DFT results

TiTaNbSi3 in I4mm was studied in PW91, where its computed band gap equals 0.00 eV.
Within PET-OMAD-S (machine-learned potential), In2Al2AsSb3 in Pmm2 (remark: without LO-TO splitting) is found to have a highest phonon wavenumber at q = 0 (without LO–TO splitting) of 322 cm^-1.
Within DFT (PBE), Sr2IrSnO6 in P4/mmm is found to have a V/N of 13.5 A^3/atom.
SnHfO4 in Pnc2 was studied in DFT (PBEsol), where its computed band gap equals 2.99 eV.
Within PET-OMAD-S (machine-learned potential), Sc5Al2P7 in C2/m (biaxially strained by -1% in the (010) plane) is found to have a V/N of 17.3 A^3/atom.
MnFeGe2 in P2_1 (uniaxially strained by -1.6% along [100]) was studied in PET-OMat-S (machine-learned potential), where its V/N equals 13.1 A^3/atom.
Li2SrTaNbS7 in Cmmm was studied in DFT (PBE), where its ΔEf equals -1.22 eV/atom.
Mg5CuO6 in Cmmm (at 5 GPa) was studied in SevenNet-0 (machine-learned potential), where its V/N equals 9.3 A^3/atom.